Calculated properties

r2SCAN+rVV10 with HSE06 band edges predicts that a vertical MoS₂/ZrSe₂ heterostructure of monolayers (remark: this method failed a lab check: barrier for holes) has a hole barrier from the lower sheet into the upper of 0.266 eV. a dielectric-dependent hybrid + SOC predicts that the interface of β-Al₁.₂₅In₀.₂₅Ga₀.₅O₃ with β-Al₀.₅In₀.₂₅Ga₁.₂₅O₃ on a (001) β-Al₀.₇₅Ga₁.₂₅O₃ substrate has an electron barrier from the first layer into the second of -0.514 eV, a computed first layer's gap of 6.040 eV and a computed second layer's gap of 5.264 eV. r2SCAN+rVV10 with HSE06 band edges predicts that a tetragonal YSi₂(001) contact on cubic Ge(100) (remark: this method failed a lab check: a barrier's change between two metals on one substrate) has an electron barrier of 0.39 eV and a hole barrier of 0.28 eV. r2SCAN with HSE06 band edges predicts that the AlN(000-1)–Mg₂Y interface (remark: this method failed its lab check) has an electron barrier of 2.02 eV and a hole barrier of 3.59 eV.